Relaxed structures from a DFT study of these cases:
- tetrakis(dimethylamido)hafnium adsorbed on a full inhibitor layer of (dimethylamino)trimethylsilane (bound by SiMe3(NMe2) → SiC3H9* + C2H6N*; 1.2 per nm²) on W(110), with half a layer of O in threefold hollows (2×1)
- the reaction Hf(NMe2)4 → Hf(NMe2)3* + NMe2* (Hf(NMe2)4 = tetrakis(dimethylamido)hafnium) at a full inhibitor layer of (dimethylamino)trimethylsilane (bound by SiMe3(NMe2) → SiC3H9* + C2H6N*; 1.2 per nm²) on W(110), with half a layer of O in threefold hollows (2×1)
- the reaction Hf(NMe2)4 → C8H23HfN4* + H* (by C-H scission, on the surface's metal atoms; Hf(NMe2)4 = tetrakis(dimethylamido)hafnium) at a full inhibitor layer of (dimethylamino)trimethylsilane (bound by SiMe3(NMe2) → SiC3H9* + C2H6N*; 1.2 per nm²) on W(110), with half a layer of O in threefold hollows (2×1)
- the reaction O-[C3H9Si]* + Hf(NMe2)4 → O-Hf(NMe2)3* + [C3H9Si]NMe2 (Hf(NMe2)4 = tetrakis(dimethylamido)hafnium) at a full inhibitor layer of (dimethylamino)trimethylsilane (bound by SiMe3(NMe2) → SiC3H9* + C2H6N*; 1.2 per nm²) on W(110), with half a layer of O in threefold hollows (2×1)
- tetrakis(dimethylamido)hafnium adsorbed on a full inhibitor layer of (dimethylamino)trimethylsilane (bound by SiMe3(NMe2) → SiC3H9* + C2H6N*; 1.2 per nm²), less one molecule per cell, on W(110), with half a layer of O in threefold hollows (2×1)

They can include metastable forms and reference structures, such as a clean host or a free molecule. Learned potentials proposed many of the starting structures, and made any amorphous part.

A slab (C18H54HfN6O12Si2W96), relaxed in r2SCAN+rVV10 with the first 48 atoms held:
189
Lattice="13.7798 0 0 -3.9889 12.308 0 0 0 30" pbc="T T F"
W 4.714 0.513 6
W 11.604 0.513 6
W 0.363 1.538 6
W 7.253 1.538 6
W 2.901 2.564 6
W 9.791 2.564 6
W 5.439 3.59 6
W 12.329 3.59 6
W 1.088 4.615 6
W 7.978 4.615 6
W 3.626 5.641 6
W 10.516 5.641 6
W -0.725 6.667 6
W 6.165 6.667 6
W 1.813 7.692 6
W 8.703 7.692 6
W -2.538 8.718 6
W 4.351 8.718 6
W 0 9.744 6
W 6.89 9.744 6
W 2.538 10.77 6
W 9.428 10.77 6
W -1.813 11.795 6
W 5.077 11.795 6
W 0 0 8.235
W 6.89 0 8.235
W 2.538 1.026 8.235
W 9.428 1.026 8.235
W 5.077 2.051 8.235
W 11.967 2.051 8.235
W 0.725 3.077 8.235
W 7.615 3.077 8.235
W 3.264 4.103 8.235
W 10.154 4.103 8.235
W -1.088 5.128 8.235
W 5.802 5.128 8.235
W 1.45 6.154 8.235
W 8.34 6.154 8.235
W 3.989 7.18 8.235
W 10.879 7.18 8.235
W -0.363 8.205 8.235
W 6.527 8.205 8.235
W 2.176 9.231 8.235
W 9.066 9.231 8.235
W -2.176 10.257 8.235
W 4.714 10.257 8.235
W 0.363 11.282 8.235
W 7.253 11.282 8.235
W 11.589 0.513 10.45
W 7.957 4.62 10.447
W -0.741 6.668 10.445
W 4.69 0.524 10.465
W 0.366 1.541 10.495
W 7.231 1.554 10.503
W 2.905 2.566 10.49
W 9.771 2.567 10.454
W 5.434 3.599 10.504
W 12.322 3.591 10.491
W 1.077 4.619 10.453
W 10.505 5.64 10.487
W 3.616 5.657 10.494
W 6.146 6.681 10.452
W 1.807 7.701 10.498
W 8.687 7.687 10.488
W -2.565 8.714 10.468
W 4.335 8.727 10.458
W 6.886 9.746 10.498
W -0.025 9.752 10.487
W 2.526 10.784 10.463
W 9.426 10.76 10.481
W -1.824 11.793 10.501
W 5.068 11.803 10.498
W 6.743 0.059 12.628
W 13.663 0.079 12.634
W 11.833 2.097 12.649
W 3.132 4.186 12.639
W 1.312 6.195 12.648
W 8.217 6.209 12.64
W -0.467 8.229 12.64
W 9.456 1.017 12.698
W 0.754 3.056 12.701
W 7.622 3.06 12.695
W 10.026 4.146 12.654
W -1.042 5.104 12.703
W 5.832 5.099 12.695
W 10.894 7.127 12.681
W 4.025 7.18 12.714
W 6.414 8.27 12.656
W 2.203 9.184 12.692
W 4.59 10.292 12.675
W 0.387 11.23 12.676
W 7.265 11.269 12.693
W 2.599 1.018 12.787
W 5.01 2.043 12.792
W 9.113 9.211 12.797
W -2.281 10.256 12.756
O -0.91 3.38 13.849
O 11.084 5.415 13.849
O 0.574 9.535 13.844
O 0.912 1.386 13.874
O 6.05 3.463 13.913
O 4.216 5.481 13.855
O 9.259 7.403 13.878
O 7.408 9.575 13.879
O -1.206 11.536 13.896
O 5.62 11.598 13.859
O 7.958 1.38 14.128
O 2.441 7.475 14.115
N 10.312 9.92 14.53
N 3.821 1.69 14.552
H 2.659 3.477 14.734
H 9.142 11.704 14.733
H -2.418 8.129 15.052
H 0.809 12.18 15.106
C 3.337 2.829 15.324
C 9.792 11.03 15.326
C -2.863 9.009 15.519
C 4.306 0.731 15.562
H 10.719 0.885 15.64
H 10.464 2.639 15.747
H 4.172 3.439 15.683
Si 8.289 1.417 15.811
Si 2.553 7.503 15.828
H 4.494 9.05 15.83
H -3.175 11.628 15.751
H 1.404 5.304 15.934
H 5.029 7.367 15.916
H 2.953 11.64 15.887
H 9.848 5.629 16.05
H -1.385 5.96 15.98
C 10.107 1.666 16.096
H 7.71 3.793 16.051
H -2.068 9.536 16.061
H 9.142 10.661 16.129
H 3.47 0.367 16.169
H 5.031 1.222 16.217
H 2.725 2.503 16.172
H -0.416 2.993 16.239
H 0.264 8.356 16.236
H 10.158 8.666 16.23
H 1.419 9.687 16.236
H 13.03 1.267 16.301
H 3.129 5.167 16.313
C 4.269 8.072 16.262
H 6.323 2.819 16.517
C 2.242 5.782 16.451
C 1.273 8.648 16.533
H 4.585 11.381 16.491
C 3.747 12.081 16.495
C 7.409 2.873 16.558
H 0.787 1.877 16.923
C -0.289 2.099 16.853
C 9.94 5.634 17.145
C -1.458 5.995 17.078
H 10.279 1.633 17.178
H 4.358 8.158 17.35
H -1.583 7.05 17.374
H -0.497 5.659 17.485
H 2.005 5.811 17.519
H 9.749 6.667 17.479
H 3.379 12.175 17.52
H 7.72 2.951 17.605
H 9.155 4.998 17.558
N 11.24 5.17 17.578
H 1.335 8.586 17.625
N 12.901 2.273 18.158
H 12.702 0.208 18.601
Hf 11.749 3.749 18.927
C 13.128 1.133 19.021
H 0.42 0.954 19.192
H 10.19 0.926 19.332
H 8.523 1.51 19.446
N 10.018 2.984 19.704
C 9.54 1.632 19.854
H 12.663 1.284 20.005
H 8.151 3.934 20.033
H 11.632 6.472 20.212
H 9.568 4.949 20.316
C 9.182 3.928 20.42
N -0.958 4.746 20.363
H 0.463 3.245 20.733
H -0.467 6.785 20.658
C -1.306 6.083 20.793
H 9.495 1.325 20.911
H 1.07 4.892 20.952
C 0.189 4.243 21.084
H 9.13 3.705 21.497
H -1.586 6.117 21.857
H 0 4.179 22.167

A slab (C18H54HfN6O12Si2W96), relaxed in r2SCAN+rVV10 with the first 48 atoms held:
189
Lattice="13.7798 0 0 -3.9889 12.308 0 0 0 30" pbc="T T F"
W 4.714 0.513 6
W 11.604 0.513 6
W 0.363 1.538 6
W 7.253 1.538 6
W 2.901 2.564 6
W 9.791 2.564 6
W 5.439 3.59 6
W 12.329 3.59 6
W 1.088 4.615 6
W 7.978 4.615 6
W 3.626 5.641 6
W 10.516 5.641 6
W -0.725 6.667 6
W 6.165 6.667 6
W 1.813 7.692 6
W 8.703 7.692 6
W -2.538 8.718 6
W 4.351 8.718 6
W 0 9.744 6
W 6.89 9.744 6
W 2.538 10.77 6
W 9.428 10.77 6
W -1.813 11.795 6
W 5.077 11.795 6
W 0 0 8.235
W 6.89 0 8.235
W 2.538 1.026 8.235
W 9.428 1.026 8.235
W 5.077 2.051 8.235
W 11.967 2.051 8.235
W 0.725 3.077 8.235
W 7.615 3.077 8.235
W 3.264 4.103 8.235
W 10.154 4.103 8.235
W -1.088 5.128 8.235
W 5.802 5.128 8.235
W 1.45 6.154 8.235
W 8.34 6.154 8.235
W 3.989 7.18 8.235
W 10.879 7.18 8.235
W -0.363 8.205 8.235
W 6.527 8.205 8.235
W 2.176 9.231 8.235
W 9.066 9.231 8.235
W -2.176 10.257 8.235
W 4.714 10.257 8.235
W 0.363 11.282 8.235
W 7.253 11.282 8.235
W 11.589 0.513 10.45
W 7.955 4.62 10.447
W -0.742 6.668 10.444
W 4.691 0.523 10.467
W 0.366 1.54 10.495
W 7.231 1.553 10.504
W 2.905 2.565 10.489
W 9.77 2.566 10.453
W 5.433 3.598 10.505
W 12.322 3.591 10.49
W 1.076 4.619 10.451
W 10.504 5.64 10.485
W 3.617 5.657 10.491
W 6.146 6.681 10.452
W 1.807 7.702 10.498
W 8.687 7.688 10.488
W -2.565 8.715 10.468
W 4.336 8.728 10.458
W 6.886 9.746 10.499
W -0.024 9.752 10.489
W 2.526 10.784 10.466
W 9.427 10.76 10.482
W -1.823 11.793 10.501
W 5.068 11.803 10.498
W 6.742 0.057 12.632
W 13.665 0.078 12.635
W 11.831 2.097 12.647
W 3.13 4.183 12.634
W 1.31 6.191 12.64
W 8.216 6.209 12.638
W -0.466 8.228 12.64
W 9.456 1.018 12.701
W 0.749 3.056 12.698
W 7.621 3.058 12.696
W 10.024 4.145 12.65
W -1.046 5.102 12.701
W 5.831 5.099 12.694
W 10.895 7.127 12.679
W 4.027 7.179 12.711
W 6.416 8.269 12.658
W 2.206 9.185 12.695
W 4.592 10.293 12.676
W 0.388 11.23 12.681
W 7.269 11.269 12.695
W 2.599 1.021 12.785
W 5.011 2.046 12.794
W 9.116 9.212 12.799
W -2.279 10.254 12.759
O 11.077 5.414 13.841
O 0.576 9.527 13.848
O 0.913 1.387 13.872
O -0.911 3.379 13.853
O 6.049 3.467 13.913
O 4.208 5.477 13.85
O 9.257 7.4 13.875
O 7.41 9.575 13.88
O -1.204 11.541 13.9
O 5.626 11.6 13.861
O 7.976 1.397 14.147
O 2.445 7.472 14.102
N 3.808 1.717 14.549
N 10.321 9.9 14.535
H 2.621 3.492 14.71
H 9.168 11.695 14.749
H -2.402 8.109 15.047
H 0.805 12.222 15.127
C 3.308 2.86 15.308
C 9.809 11.01 15.337
H 1.235 5.316 15.532
C -2.862 8.978 15.52
C 4.288 0.77 15.571
H 10.736 0.902 15.728
H 10.489 2.655 15.663
H 4.129 3.49 15.667
Si 8.309 1.468 15.827
Si 2.52 7.412 15.818
H -3.148 11.594 15.763
H 4.693 8.6 15.948
H 13.04 1.711 16.044
H 4.935 6.846 15.967
C 10.13 1.725 16.113
H 7.807 3.86 16.111
H -1.177 6.114 16.09
H -2.078 9.504 16.079
H 9.16 10.643 16.141
H 3.446 0.4 16.169
H 4.995 1.277 16.235
H 2.696 2.53 16.154
H 12.189 4.4 16.165
H 10.153 8.62 16.218
H 1.797 9.76 16.192
H 4.406 11.347 16.167
C 1.838 5.76 16.334
C 4.292 7.654 16.324
H 0.422 8.659 16.278
H 2.741 11.916 16.31
H 6.35 2.926 16.412
C 1.477 8.774 16.53
C 7.429 2.934 16.555
H 0.304 3.026 16.566
H 2.634 5.057 16.587
H 10.974 5.62 16.568
C 3.777 12.153 16.552
H 0.852 1.352 16.739
C 12.039 5.359 16.667
C -0.029 2.008 16.827
H 10.309 1.801 17.192
H 1.185 5.857 17.205
H 4.351 7.679 17.417
H 7.64 2.966 17.629
H 1.577 8.734 17.62
H 3.871 12.174 17.641
H 12.038 0.213 17.845
N -1.32 5.309 18.048
N -0.605 1.967 18.155
H -0.939 7.388 18.245
C 12.776 0.637 18.542
H 3.341 3.511 18.501
H 9.647 12.255 18.555
C -1.533 6.581 18.706
H 11.191 6.889 18.657
H 2.23 2.18 18.888
Hf -0.458 3.761 19.076
C 2.611 3.142 19.242
H 2.73 5.803 19.158
N 1.528 4.078 19.439
H 12.336 0.647 19.54
H -1.26 6.528 19.766
C 2.018 5.367 19.877
H 10.565 4.086 20.022
H 1.195 6.08 19.997
H 3.17 2.961 20.173
H 2.537 5.298 20.845
N 12.432 3.675 20.901
C 11.004 3.905 21.009
H 10.485 3.043 21.453
H 10.778 4.781 21.637
H 0.338 3.321 22.09
C -0.738 3.469 22.196
H 12.625 2.587 22.705
H -0.899 4.33 22.863

A slab (C18H54HfN6O12Si2W96), relaxed in r2SCAN+rVV10 with the first 48 atoms held:
189
Lattice="13.7798 0 0 -3.9889 12.308 0 0 0 30" pbc="T T F"
W 4.714 0.513 6
W 11.604 0.513 6
W 0.363 1.538 6
W 7.253 1.538 6
W 2.901 2.564 6
W 9.791 2.564 6
W 5.439 3.59 6
W 12.329 3.59 6
W 1.088 4.615 6
W 7.978 4.615 6
W 3.626 5.641 6
W 10.516 5.641 6
W -0.725 6.667 6
W 6.165 6.667 6
W 1.813 7.692 6
W 8.703 7.692 6
W -2.538 8.718 6
W 4.351 8.718 6
W 0 9.744 6
W 6.89 9.744 6
W 2.538 10.77 6
W 9.428 10.77 6
W -1.813 11.795 6
W 5.077 11.795 6
W 0 0 8.235
W 6.89 0 8.235
W 2.538 1.026 8.235
W 9.428 1.026 8.235
W 5.077 2.051 8.235
W 11.967 2.051 8.235
W 0.725 3.077 8.235
W 7.615 3.077 8.235
W 3.264 4.103 8.235
W 10.154 4.103 8.235
W -1.088 5.128 8.235
W 5.802 5.128 8.235
W 1.45 6.154 8.235
W 8.34 6.154 8.235
W 3.989 7.18 8.235
W 10.879 7.18 8.235
W -0.363 8.205 8.235
W 6.527 8.205 8.235
W 2.176 9.231 8.235
W 9.066 9.231 8.235
W -2.176 10.257 8.235
W 4.714 10.257 8.235
W 0.363 11.282 8.235
W 7.253 11.282 8.235
W 4.337 8.722 10.449
W 4.695 0.531 10.453
W 11.585 0.516 10.451
W 0.361 1.542 10.491
W 7.233 1.559 10.502
W 2.901 2.56 10.473
W 9.773 2.571 10.468
W 5.438 3.598 10.503
W 12.312 3.586 10.506
W 1.061 4.617 10.46
W 7.96 4.617 10.455
W 10.524 5.638 10.505
W 3.616 5.653 10.479
W -0.732 6.664 10.458
W 6.141 6.677 10.456
W 1.822 7.703 10.496
W 8.691 7.684 10.476
W -2.554 8.71 10.472
W 6.89 9.745 10.482
W -0.014 9.754 10.487
W 2.524 10.781 10.462
W 9.429 10.761 10.473
W -1.822 11.789 10.498
W 5.068 11.807 10.49
W 6.757 0.087 12.612
W 13.657 0.076 12.619
W 3.134 4.159 12.602
W 1.331 6.12 12.642
W 8.231 6.199 12.63
W -0.421 8.234 12.646
W 6.399 8.269 12.637
W 4.605 10.313 12.625
W 9.46 1.025 12.728
W 11.822 2.116 12.669
W 0.715 3.028 12.69
W 7.626 3.075 12.715
W 10.015 4.159 12.682
W 5.822 5.106 12.694
W 10.89 7.122 12.672
W 2.235 9.173 12.702
W -2.269 10.252 12.749
W 0.404 11.261 12.658
W 7.265 11.271 12.675
W 2.601 1.02 12.771
W 5.002 2.04 12.802
W -1.049 5.124 12.811
W 4.027 7.204 12.753
W 9.116 9.219 12.764
O 4.171 5.449 13.839
O 9.268 7.443 13.847
O 0.641 9.634 13.84
O 7.425 9.578 13.847
O 5.63 11.589 13.843
O 0.934 1.378 13.864
O 6.039 3.472 13.915
O -1.21 11.535 13.873
O -0.931 3.354 13.97
O 7.901 1.265 14.136
O 11.114 5.358 14.121
O 3.016 7.896 14.448
N 0.248 5.919 14.491
N 10.263 9.984 14.509
N 3.788 1.677 14.562
H -0.889 7.728 14.601
H 9.086 11.781 14.629
H 2.713 3.497 14.67
C -0.093 7.175 15.154
H 11.053 8.121 15.157
C 9.733 11.123 15.248
H 0.719 12.16 15.166
C 3.26 2.801 15.32
H 0.818 4.03 15.29
H 0.775 7.812 15.3
H 13.137 1.688 15.432
H 2.055 5.297 15.424
H 2.777 11.121 15.385
C 0.984 5.092 15.466
H 9.139 6.196 15.498
C 10.797 9.1 15.55
H 5.192 9.96 15.541
C 4.143 0.68 15.584
H -3.244 11.732 15.678
Si 7.91 1.005 15.829
H 4.051 3.364 15.826
H 6.046 8.444 15.781
H 3.235 0.278 16.045
H 7.731 5.279 16.028
Si 3.63 7.998 16.01
H -2.088 9.545 16.006
H 9.052 10.787 16.04
H 2.515 2.463 16.053
H 6.059 2.625 16.106
Hf 11.492 4.436 16.052
H 4.941 5.874 16.124
H -0.589 6.99 16.113
C 5.184 9.032 16.11
H 6.142 12.287 16.094
H 10.263 1.741 16.264
C 8.718 5.654 16.341
H 10.04 8.955 16.329
C 3.08 11.705 16.26
H 4.748 1.153 16.359
H 7.63 3.344 16.377
C 9.639 0.874 16.479
C 13 1.651 16.506
H 0.647 5.329 16.473
C 7.03 2.455 16.56
H 1.654 9.414 16.647
C 4.179 6.36 16.734
H 12.457 0.73 16.763
N 9.601 4.586 16.786
H 3.78 11.093 16.827
H 3.376 5.646 16.916
H 2.199 11.86 16.883
H 0.218 1.576 16.969
N 12.294 2.813 16.997
H 8.543 6.384 17.146
C 2.271 8.65 17.122
H 5.355 9.285 17.164
H 10.581 7.046 17.262
H 1.617 7.834 17.437
N -1.6 5.701 17.529
H 9.569 0.776 17.569
H 6.909 2.325 17.638
H 4.626 6.599 17.706
H -1.703 7.798 17.83
C 11.447 6.896 17.902
H 2.708 9.085 18.025
C 9.245 4.161 18.133
H 9.541 3.129 18.319
H 8.164 4.223 18.284
H 0.05 4.611 18.263
C 12.126 2.649 18.435
C -0.488 5.54 18.444
H 0.228 6.375 18.368
H 11.491 1.779 18.657
H -0.682 2.465 18.915
H 11.681 3.526 18.898
H 9.718 4.799 18.894
H 11.095 6.842 18.943
H -0.84 5.53 19.487

A slab (C18H54HfN6O12Si2W96), relaxed in r2SCAN+rVV10 with the first 48 atoms held:
189
Lattice="13.7798 0 0 -3.9889 12.308 0 0 0 30" pbc="T T F"
W 4.714 0.513 6
W 11.604 0.513 6
W 0.363 1.538 6
W 7.253 1.538 6
W 2.901 2.564 6
W 9.791 2.564 6
W 5.439 3.59 6
W 12.329 3.59 6
W 1.088 4.615 6
W 7.978 4.615 6
W 3.626 5.641 6
W 10.516 5.641 6
W -0.725 6.667 6
W 6.165 6.667 6
W 1.813 7.692 6
W 8.703 7.692 6
W -2.538 8.718 6
W 4.351 8.718 6
W 0 9.744 6
W 6.89 9.744 6
W 2.538 10.77 6
W 9.428 10.77 6
W -1.813 11.795 6
W 5.077 11.795 6
W 0 0 8.235
W 6.89 0 8.235
W 2.538 1.026 8.235
W 9.428 1.026 8.235
W 5.077 2.051 8.235
W 11.967 2.051 8.235
W 0.725 3.077 8.235
W 7.615 3.077 8.235
W 3.264 4.103 8.235
W 10.154 4.103 8.235
W -1.088 5.128 8.235
W 5.802 5.128 8.235
W 1.45 6.154 8.235
W 8.34 6.154 8.235
W 3.989 7.18 8.235
W 10.879 7.18 8.235
W -0.363 8.205 8.235
W 6.527 8.205 8.235
W 2.176 9.231 8.235
W 9.066 9.231 8.235
W -2.176 10.257 8.235
W 4.714 10.257 8.235
W 0.363 11.282 8.235
W 7.253 11.282 8.235
W 11.585 0.514 10.447
W 1.074 4.614 10.444
W 7.961 4.622 10.447
W -0.739 6.668 10.439
W 4.691 0.525 10.466
W 0.366 1.541 10.49
W 7.233 1.554 10.504
W 2.906 2.565 10.492
W 9.772 2.568 10.458
W 5.435 3.596 10.501
W 12.322 3.589 10.488
W 10.501 5.642 10.49
W 3.611 5.656 10.488
W 6.143 6.686 10.459
W 1.807 7.703 10.49
W 8.692 7.689 10.491
W -2.563 8.718 10.464
W 4.335 8.727 10.464
W 6.887 9.749 10.505
W -0.023 9.754 10.487
W 2.527 10.785 10.473
W 9.424 10.763 10.481
W -1.822 11.793 10.501
W 5.069 11.804 10.503
W 6.74 0.067 12.634
W 13.655 0.086 12.626
W 3.126 4.197 12.631
W 1.305 6.187 12.631
W -0.471 8.237 12.632
W 9.459 1.015 12.712
W 11.835 2.09 12.654
W 0.748 3.055 12.694
W 7.625 3.059 12.696
W 10.026 4.158 12.655
W -1.046 5.1 12.694
W 5.815 5.083 12.672
W 8.228 6.21 12.655
W 10.898 7.134 12.675
W 3.993 7.181 12.723
W 6.385 8.279 12.683
W 2.189 9.18 12.692
W -2.278 10.268 12.747
W 4.582 10.29 12.687
W 0.394 11.232 12.685
W 7.256 11.261 12.691
W 2.601 1.015 12.789
W 5.013 2.056 12.792
W 9.113 9.218 12.8
H 6.834 6.669 13.815
O 0.916 1.388 13.872
O -0.914 3.374 13.852
O 6.064 3.46 13.924
O 11.102 5.419 13.859
O 4.238 5.48 13.862
O 9.311 7.427 13.899
O 0.576 9.526 13.87
O 7.442 9.598 13.907
O -1.197 11.537 13.906
O 5.617 11.592 13.883
O 2.38 7.395 14.138
O 8.007 1.427 14.187
N 10.313 9.972 14.53
N 3.805 1.71 14.556
H 2.632 3.492 14.732
H 9.117 11.736 14.741
H -2.446 8.178 15.067
H 0.859 12.241 15.11
C 3.275 2.823 15.336
C 9.816 11.098 15.315
H 5.423 7.471 15.443
C -2.807 9.104 15.51
C 4.318 0.77 15.565
H 10.636 2.632 15.717
H -3.141 11.724 15.68
H 10.74 0.871 15.751
Si 8.359 1.563 15.838
H 4.083 3.425 15.764
H -0.113 6.281 15.773
Si 2.106 7.407 15.81
H -0.287 8.044 15.817
H 5.962 9.681 15.786
H -1.949 9.632 15.948
H 7.838 3.97 16.02
H 6.634 6.161 16
H 9.732 6.584 15.993
C 6.309 7.199 16.015
H 3.709 9.269 16.026
C 10.193 1.731 16.147
H 2.618 2.459 16.137
H 2.053 9.845 16.074
H 3.494 0.371 16.17
H 5.017 1.295 16.226
H 9.899 4.852 16.18
C 0.297 7.204 16.192
H 9.227 10.736 16.169
H 4.337 11.466 16.225
H 4.018 5.856 16.332
H 10.272 8.857 16.32
H 6.407 3.017 16.385
C 2.716 9.049 16.42
C 7.487 3.065 16.524
H 2.453 5.061 16.467
H 2.74 12.123 16.569
C 7.797 0.002 16.671
C 10.127 5.808 16.663
H 11.22 5.917 16.686
C 2.986 5.996 16.651
N 6.942 8.07 16.741
C 6.417 9.441 16.748
H 7.229 10.149 16.913
H 10.354 1.762 17.231
H 0.182 7.164 17.282
H 2.761 9.084 17.512
H 5.679 9.552 17.549
H 7.705 3.155 17.593
H 8.036 0.034 17.739
H 2.969 6.178 17.731
N 9.536 5.889 17.993
Hf 8.391 7.496 18.284
H 9.716 3.835 18.43
H -2.398 9.982 18.387
H 6.431 5.598 18.62
H -2.293 8.225 18.58
H 9.145 11.086 18.662
C 9.956 4.815 18.863
N 9.568 9.016 18.865
H 11.043 4.838 19.023
C -2.771 9.127 18.966
H 7.806 10.104 19.279
C 8.896 10.228 19.301
C 6.324 5.99 19.641
H 9.465 4.895 19.835
H 5.278 6.306 19.757
N 7.25 7.085 19.883
H -2.455 9.269 20.009
H 6.504 5.149 20.323
H 9.169 10.489 20.333
C 7.169 7.597 21.23
H 7.89 8.404 21.372
H 6.167 7.987 21.456
H 7.387 6.814 21.969

A slab (C18H54HfN6O12Si2W96), relaxed in r2SCAN+rVV10 with the first 48 atoms held:
189
Lattice="13.7798 0 0 -3.9889 12.308 0 0 0 30" pbc="T T F"
W 4.714 0.513 6
W 11.604 0.513 6
W 0.363 1.538 6
W 7.253 1.538 6
W 2.901 2.564 6
W 9.791 2.564 6
W 5.439 3.59 6
W 12.329 3.59 6
W 1.088 4.615 6
W 7.978 4.615 6
W 3.626 5.641 6
W 10.516 5.641 6
W -0.725 6.667 6
W 6.165 6.667 6
W 1.813 7.692 6
W 8.703 7.692 6
W -2.538 8.718 6
W 4.351 8.718 6
W 0 9.744 6
W 6.89 9.744 6
W 2.538 10.77 6
W 9.428 10.77 6
W -1.813 11.795 6
W 5.077 11.795 6
W 0 0 8.235
W 6.89 0 8.235
W 2.538 1.026 8.235
W 9.428 1.026 8.235
W 5.077 2.051 8.235
W 11.967 2.051 8.235
W 0.725 3.077 8.235
W 7.615 3.077 8.235
W 3.264 4.103 8.235
W 10.154 4.103 8.235
W -1.088 5.128 8.235
W 5.802 5.128 8.235
W 1.45 6.154 8.235
W 8.34 6.154 8.235
W 3.989 7.18 8.235
W 10.879 7.18 8.235
W -0.363 8.205 8.235
W 6.527 8.205 8.235
W 2.176 9.231 8.235
W 9.066 9.231 8.235
W -2.176 10.257 8.235
W 4.714 10.257 8.235
W 0.363 11.282 8.235
W 7.253 11.282 8.235
W -0.737 6.668 10.441
W 4.69 0.528 10.465
W 11.585 0.515 10.451
W 0.364 1.542 10.493
W 7.233 1.554 10.503
W 2.905 2.567 10.493
W 9.774 2.569 10.464
W 5.434 3.595 10.502
W 12.321 3.589 10.494
W 1.076 4.619 10.452
W 7.963 4.619 10.455
W 10.502 5.639 10.496
W 3.612 5.656 10.487
W 6.148 6.683 10.456
W 1.806 7.701 10.492
W 8.696 7.687 10.49
W -2.563 8.717 10.466
W 4.333 8.727 10.455
W 6.887 9.749 10.5
W -0.024 9.754 10.485
W 2.524 10.786 10.465
W 9.424 10.763 10.48
W -1.823 11.794 10.499
W 5.067 11.804 10.499
W 6.74 0.072 12.632
W 13.655 0.085 12.629
W 3.125 4.196 12.635
W 1.302 6.198 12.646
W -0.462 8.235 12.64
W 9.458 1.013 12.716
W 11.835 2.094 12.665
W 7.616 3.047 12.697
W 0.747 3.055 12.7
W 10.02 4.162 12.678
W -1.045 5.102 12.697
W 5.808 5.08 12.675
W 8.223 6.209 12.666
W 10.897 7.132 12.676
W 4.003 7.181 12.697
W 6.39 8.292 12.66
W 2.193 9.184 12.685
W -2.284 10.266 12.742
W 4.585 10.292 12.671
W 0.392 11.234 12.677
W 7.26 11.264 12.69
W 2.599 1.019 12.786
W 5.007 2.055 12.798
W 9.112 9.213 12.801
H 6.807 6.648 13.798
O 0.916 1.385 13.876
O -0.913 3.373 13.869
O 6.082 3.471 13.944
O 11.112 5.424 13.873
O 4.225 5.484 13.859
O 9.317 7.44 13.895
O 0.569 9.535 13.853
O 7.425 9.584 13.901
O -1.208 11.532 13.891
O 5.62 11.583 13.865
O 2.459 7.47 14.132
O 7.958 1.321 14.179
N 10.312 9.969 14.532
N 3.8 1.676 14.562
H 2.676 3.485 14.745
H 9.119 11.734 14.742
H -2.441 8.181 15.04
H 0.799 12.174 15.102
C 9.788 11.076 15.327
C 3.275 2.782 15.351
H 7.581 4.941 15.362
C -2.786 9.105 15.502
C 4.253 0.694 15.563
H -0.866 5.499 15.605
H 9.276 4.237 15.692
H 7.555 7.44 15.661
H 4.704 8.929 15.743
H -3.181 11.688 15.739
H 10.614 0.618 15.803
Si 8.195 1.139 15.847
H 4.087 3.344 15.823
C 8.569 5.052 15.8
Si 2.655 7.487 15.816
H 5.085 7.215 15.889
H -1.909 9.627 15.908
H 4.339 10.99 15.942
H 10.399 2.354 15.997
H 1.631 5.215 15.958
H 3.394 0.286 16.109
H 2.581 2.422 16.123
H 6.37 2.808 16.094
H 9.158 10.696 16.143
H 2.663 11.525 16.071
C 4.398 7.997 16.22
H 1.589 9.686 16.224
H 4.924 1.18 16.274
C 9.995 1.38 16.283
H 0.394 8.406 16.262
H 10.32 8.85 16.331
H 3.345 5.215 16.372
H -1.664 6.813 16.444
C 3.687 11.745 16.376
H -0.962 3.228 16.542
C 2.413 5.767 16.483
C -1.067 5.899 16.606
N 8.881 6.067 16.555
C 1.414 8.662 16.551
C 7.892 7.144 16.656
C 7.132 2.389 16.753
H 7.714 3.222 17.145
H -0.123 6.204 17.067
H 8.338 8.02 17.127
H 7.033 6.821 17.251
H 4.504 8.114 17.305
H 10.108 1.266 17.367
N 11.99 4.942 17.433
C -1.102 3.674 17.535
H 2.156 5.8 17.546
H 3.738 11.669 17.467
H 6.638 1.91 17.602
H 1.493 8.627 17.643
H -0.108 3.801 17.986
Hf 10.42 5.956 18.105
H 12.109 2.979 18.153
H 9.682 3.309 18.325
H -1.799 9.525 18.323
H -0.85 8.035 18.397
N 10.889 7.784 18.812
C -1.679 8.572 18.857
H 9.532 9.413 18.865
C 9.409 3.541 19.362
H 8.864 7.866 19.412
C 9.769 8.487 19.411
H 8.364 3.23 19.497
N 9.596 4.953 19.643
H -1.4 8.807 19.893
H 10.038 2.912 20.008
H 9.974 8.759 20.456
C 9.256 5.286 21.007
H 8.197 5.08 21.219
H 9.445 6.341 21.205
H 9.851 4.698 21.719
